DFT results

Calculations on N on O's site next to Si on Y's site in cubic Y2O3 (space group Ia-3) (charge 0, on the Y site with 6 O at 2.25 to 2.33 Å, atom: Si with 3 O at 1.72 to 1.73 Å and 1 N at 1.74 Å, part of the defect) with PBEsol ΔSCF on r2SCAN geometries (remark: such values missed their lab check; the frozen core may make Si's shifts 10 to 20% too large) yield a Si 2p binding energy minus that of silicon substituting for yttrium in charge state +1 of -0.90 eV. Calculations on the complex formed by a B-for-Si substitution and a Cl-for-C substitution in 4H-SiC (4H polytype, charge 0, on the C site with 4 Si at 1.88 to 1.90 Å and the Si site with 4 C at 1.88 to 1.89 Å, atom: Si with 3 C at 1.85 Å and 3 Si at 2.48 to 2.49 Å, 2.6 Å from the defect) with HSE06 ΔSCF on r2SCAN geometries (remark: such values missed their lab check; the frozen core may make Si's shifts 10 to 20% too large) yield a Si 2p binding energy shift with respect to the corresponding site in the pristine bulk of -1.27 eV and a Si 2p core-level binding energy shift relative to the average over Si sites in the perfect crystal of -1.29 eV. With PBEsol ΔSCF on HSE06 geometries, we obtain for a Si atom (bonded to 3 C at 1.83 to 1.88 Å and 1 N at 1.90 Å; bonded to the added N; 1.0 Å into the 4H-SiC from the interface at the Si face (0001) of 4H-SiC) at a C dangling bond (backed by three Si, a C adatom over a second-layer C) with N in place of the C (charge +2; 0.1 Å into the 4H-SiC from the interface at the Si face (0001) of 4H-SiC) in a stack of SiO$_{2}$/4H-SiC stack with (0001) and (000-1) interfaces (remark: atoms' shifts narrowly missed their lab check; one small model of the interface; a final state kept from drawing electrons into an empty level; the frozen core made Si's shifts 12% too large in test molecules) a Si 2p core-level shift relative to the mean binding energy inside defect-free 4H-SiC of 1.98 eV, an initial-state contribution to the Si 2p core-level shift relative to the mean line position inside defect-free 4H-SiC of 2.05 eV and a total minus initial-state Si 2p core-level shift, both referenced to the mean line inside defect-free 4H-SiC of -0.07 eV. With PBEsol ΔSCF on HSE06 geometries, we obtain for a Si atom (bonded to 4 O at 1.60 to 1.62 Å; 4.4 Å into the amorphous SiO2 from the interface) in a stack of SiO2 on diamond(111) (remark: atoms' shifts narrowly missed their lab check; one small model of the interface; the frozen core made Si's shifts 12% too large in test molecules) an E$_{B}$ − ⟨E$_{B}$⟩ for Si 2p (average taken inside the amorphous SiO$_{2}$) of -0.14 eV, a Si 2p binding energy shift without final-state screening, measured from the average line inside the amorphous SiO$_{2}$ of -0.13 eV and a screening contribution to the Si 2p binding energy shift relative to the average in the amorphous SiO$_{2}$ interior of -0.01 eV. With HSE06 ΔSCF on r2SCAN geometries, we obtain for the complex formed by a La-for-Hf substitution and a vacancy on the O sublattice in HfSiO$_{4}$ (space group I4$_{1}$/amd, no. 141) (charge -1, atom: Si with 3 O at 1.67 to 1.69 Å, 1.4 Å from the defect) (remark: such values missed their lab check; the frozen core may make Si's shifts 10 to 20% too large) a binding-energy shift of the Si 2p photoemission peak from its position in the defect-free material of -1.60 eV. Calculations on the complex formed by a Si-for-B substitution and a vacancy on the B sublattice in hexagonal BN (at the measured lattice, charge 0, atom: Si with 3 N at 1.78 to 1.85 Å and 1 B at 2.00 Å, part of the defect) with PBEsol ΔSCF on r2SCAN geometries (remark: such values missed their lab check; the frozen core may make Si's shifts 10 to 20% too large) yield a Si 2p binding energy minus that of silicon substituting for boron in charge state +1 of -1.93 eV. With r2SCAN ΔSCF on HSE06 geometries, we obtain for a Si atom (bonded to 4 Si at 2.34 to 2.35 Å; 2.6 Å from the defect's centre; 8.7 Å into the Si from the interface) at interstitial H (charge -1; 8.4 Å into the Si from the interface) in a stack of SiO$_{2}$ layer on the (110) surface of silicon (remark: atoms' shifts narrowly missed their lab check; one small model of the interface; the frozen core made Si's shifts 12% too large in test molecules) a XPS binding-energy shift of Si 2p from the same atom's defect-free value of -0.54 eV. With HSE06 ΔSCF, we obtain for a Si atom (bonded to 1 P at 2.31 Å and 3 Si at 2.35 to 2.37 Å; bonded to the added P; 1.8 Å into the Si from the Si/SiO2 interface at the channel's lower face) at a Si dangling bond (backed by two Si and one O) with P in place of the Si (charge 0; 0.4 Å into the Si from the Si/SiO2 interface at the channel's lower face) in a stack of HfO$_{2}$/SiO$_{2}$/(001) Si heterostructure (remark: atoms' shifts narrowly missed their lab check; one small model of the interface; the frozen core made Si's shifts 12% too large in test molecules) a XPS binding-energy shift of Si 2p from the same atom's defect-free value of 0.28 eV. Calculations on the complex formed by a Si-for-Hf substitution and a Ta-for-Hf substitution in monoclinic HfO$_{2}$ (charge +1, atom: Si with 4 O at 1.64 to 1.72 Å, part of the defect) with HSE06 ΔSCF on r2SCAN geometries (remark: such values missed their lab check; the frozen core may make Si's shifts 10 to 20% too large) yield a Si 2p binding energy minus that of silicon substituting for hafnium in charge state 0 of 0.13 eV. With r2SCAN ΔSCF on HSE06 geometries, we obtain for a Si atom (bonded to 1 O at 1.61 Å, 2 N at 1.67 to 1.81 Å and 1 Br at 2.19 Å; bonded to the added Br; 0.7 Å into the amorphous Si3N4 from the interface) at a Si dangling bond (backed by two N and one O) with added Br (charge 0; 0.2 Å into the amorphous SiO2 from the interface) in a stack of SiO$_{2}$ with an underlying Si$_{3}$N$_{4}$ layer (remark: atoms' shifts narrowly missed their lab check; one small model of the interface; the frozen core made Si's shifts 12% too large in test molecules) a Si 2p core-electron binding energy shift (ΔCEBE), zeroed at the interior average of the amorphous Si$_{3}$N$_{4}$ film without the defect of 0.63 eV. Calculations on a Pt-for-Si substitution in β-Si$_{3}$N$_{4}$ (charge -2, atom: Si with 4 N at 1.69 to 1.80 Å and 1 Pt at 2.42 Å, 2.4 Å from the defect) with PBEsol ΔSCF on r2SCAN geometries (remark: such values missed their lab check; the ground state's spin is unsure; the frozen core may make Si's shifts 10 to 20% too large) yield a binding-energy shift of the Si 2p photoemission peak from its position in the defect-free material of -1.58 eV. With r2SCAN ΔSCF on HSE06 geometries, we obtain for a Si atom (bonded to 3 O at 1.62 to 1.65 Å and 1 Si at 2.41 Å; 1.3 Å from the defect's centre; 3.6 Å into the amorphous SiO2 from the interface) at an O vacancy (charge 0; 4.3 Å into the amorphous SiO2 from the interface) in a stack of SiO$_{2}$/GaN(1-100) (remark: atoms' shifts narrowly missed their lab check; one small model of the interface; the frozen core made Si's shifts 12% too large in test molecules) a XPS binding-energy shift of Si 2p from the same atom's defect-free value of -0.78 eV. Calculations on Pt on Si's site next to Zn on Si's site in diamond cubic Si (space group Fd-3m) (charge 0, atom: Si with 1 Pt at 2.35 Å and 3 Si at 2.37 to 2.38 Å, 2.3 Å from the defect) with PBEsol ΔSCF on r2SCAN geometries (remark: such values missed their lab check; one k-point can split like atoms by about 0.3 eV; the frozen core may make Si's shifts 10 to 20% too large; less sure, as charge may have moved towards the hole) yield a binding-energy shift of the Si 2p photoemission peak from its position in the defect-free material of 0.18 eV. With r2SCAN ΔSCF on HSE06 geometries, we obtain for a Si atom (bonded to 3 O at 1.61 to 1.64 Å and 1 Si at 2.41 Å; 1.2 Å from the defect's centre; 3.3 Å into the amorphous SiO2 from the interface) at an O vacancy (charge 0; 2.7 Å into the amorphous SiO2 from the interface) in a stack of SiO$_{2}$ on Si$_{0.5}$Ge$_{0.5}$(001) biaxially strained to the Si lattice constant (remark: atoms' shifts narrowly missed their lab check; one small model of the interface; the alloy is an ordered stand-in; the frozen core made Si's shifts 12% too large in test molecules) a XPS binding-energy shift of Si 2p from the same atom's defect-free value of -0.78 eV. With PBEsol ΔSCF on HSE06 geometries, we obtain for a Si atom (bonded to 2 Si at 2.35 to 2.37 Å and 1 Ge at 2.42 Å; 0.0 Å from the defect's centre; 0.6 Å into the Si0.75Ge0.25 from the interface) at a Si dangling bond (backed by two Si and one Ge) (charge -1; 0.6 Å into the Si0.75Ge0.25 from the interface) in a stack of nitrided SiO$_{2}$ on Si$_{0.75}$Ge$_{0.25}$(110) strained to the Si lattice constant (remark: atoms' shifts narrowly missed their lab check; one small model of the interface; the frozen core made Si's shifts 12% too large in test molecules) a XPS binding-energy shift of Si 2p from the same atom's defect-free value of -1.24 eV, an initial-state term of ΔE$_{B}$(Si 2p) relative to the same atom in the defect-free model of -1.00 eV and a Si 2p ΔBE, final-state part (with defect minus without, same atom) of -0.24 eV. Calculations on a Si atom (bonded to 1 F at 1.60 Å, 1 O at 1.65 Å, 1 Si at 2.31 Å and 1 Ge at 2.33 Å; bonded to the added F; 0.7 Å into the Si0.75Ge0.25 from the Si0.75Ge0.25/SiO2 interface at the channel's upper face) at a Si dangling bond (backed by one Ge, one O and one Si) with added F (charge 0; 0.2 Å into the Si0.75Ge0.25 from the Si0.75Ge0.25/SiO2 interface at the channel's upper face) in a stack of HfO2/SiO2 on Si0.75Ge0.25(001) strained to Si with PBEsol ΔSCF on HSE06 geometries (remark: atoms' shifts narrowly missed their lab check; one small model of the interface; the alloy is an ordered stand-in; the frozen core made Si's shifts 12% too large in test molecules) yield a XPS binding-energy shift of Si 2p from the same atom's defect-free value of 0.85 eV, an initial-state term of ΔE$_{B}$(Si 2p) relative to the same atom in the defect-free model of 0.71 eV and a Si 2p ΔBE, final-state part (with defect minus without, same atom) of 0.14 eV.